{"compound": "Cs2NaYF6:Cr³⁺", "method": "Our DFT code and PySCF (periodic CASCI)", "²E level [eV]": 1.956, "Stokes shift of ⁴T2 [eV]": 0.643, "emission energy [eV]": 1.253}